Calculated properties

Q: What does vdW-DF2 give for NbW$_4$Mo (C2/m, No. 12) (under uniaxial strain of +1.5% in the [010] direction)?
A: The density of states within about 0.2 eV of the Fermi level is 0.439 states/eV per atom, the energy relative to the unstrained cell is 3.255 meV/atom and the uniaxial stress, positive in tension is 4.118 GPa.

Task: estimate the GGA-PBEsol result for Zn$_2$SO (Pm, No. 6).
Answer: hole mass (harmonic mean over directions) 0.413 m_e, shear modulus (Hill average) 35.66 GPa, Young's modulus (Hill average) 95.98 GPa, highest zone-centre vibration of the computed cell 485.7 cm⁻¹, energy of mixing from ZnO and ZnS in the R3m structure 69.63 meV/atom and Poisson's ratio (Hill average) 0.346

Q: What does HSE12 give for MnV$_2$S$_4$ (P$\bar{1}$, No. 2) (remark: not the ground state)?
A: The largest spin moment on one atom is 3.885 μB.

Experiment gives TiO2 (P42/mnm) a highest zone-centre phonon of 826 cm⁻¹ (rutile, B2g, highest Raman-active mode).
Q: What does PET-OMAD-S (machine-learned potential) give for rutile TiO$_2$ (remark: without LO-TO splitting)?
A: The highest zone-center phonon is 779 cm-1.

As measured, ZnS (P63mc) has a band gap of 3.83 eV (8H).
Task: estimate the optB86b-vdW result for 8H-ZnS (P6$_3$mc, No. 186).
Answer: calculated smallest direct gap 2.101 eV

Task: estimate the GGA-PBEsol result for InSnF$_5$ (Immm, No. 71) (under biaxial strain of +0.75% in the (001) plane).
Answer: volume 20.6 Å³/atom

Task: estimate the GLLB-SC result for CsYHgF$_6$ (P312, No. 149) (under uniaxial strain of +2% in the [0001] direction, other dimensions fixed).
Answer: calculated band gap 6.61 eV

Q: What does GGA-PBEsol give for TiSi$_2$C$_3$ (I$\bar{4}$m2, No. 119) (remark: doubtful)?
A: The static dielectric constant is 16.3.

Q: What does r²SCAN give for Ga$_4$Al$_3$NAs$_6$ (R3m, No. 160) (in the Ga$_4$Al$_3$NP$_6$ lattice)?
A: The mean distance to the nearest neighbour is 2.267 Å and the mean distance from the As site to its 4 nearest neighbours is 2.341 Å.

Task: estimate the MACE-MPA-0 (machine-learned potential) result for Sn$_2$TiO$_4$ (P$\bar{3}$m1, No. 164).
Answer: lowest optical phonon at the zone centre (negative if imaginary) -182.4 cm⁻¹

Task: estimate the MACE-MPA-0 (machine-learned potential) result for WAlO4 (Cmmm) (+2.4% biaxial strain in the (010) plane) (remark: doubtful: it relaxed to a cell whose proportions differ from the given one's by over 8%; without LO-TO splitting).
Answer: highest zone-center phonon 699 cm-1

When Si0.5Ge0.5 (alloy, amorphous) is measured, the optical gap is 1.45 eV (film, hydrogenated a-Si,Ge:H, about 50 at.% Ge, glow discharge, Tauc plot).
Q: What does HSE give for ordered Si$_{0.5}$Ge$_{0.5}$ (Fmmm, No. 69) (pressurized to 1 GPa)?
A: The calculated band gap is 0.53 eV.